With r²SCAN+rVV10, we obtain for initially clean Si(100)-p(2×2) with buckled dimers after adsorption of 5.1 HCl molecules per nm² (A = 1.18 nm² per surface cell) (remark: a rebuilt layer, which a real surface needn't reach; from a provisional projection) a mean Cl-Si ICOHP (added Cl bonded to 1 Si) of -7.17 eV and a mean Cl-Si bond order ICOBI (added Cl bonded to 1 Si) of 0.90. Calculations on a rearranged form of α-cristobalite SiO2(101) with NH2, after replacing 4.9 NH2 per nm² by Cl (A = 1.63 nm² per surface cell) with r²SCAN+rVV10 (remark: from a provisional projection; the surface is metastable, as it has a lower form) yield a mean Cl-Si ICOHP (added Cl bonded to 1 Si) of -8.34 eV and a mean Cl-Si bond order ICOBI (added Cl bonded to 1 Si) of 0.92.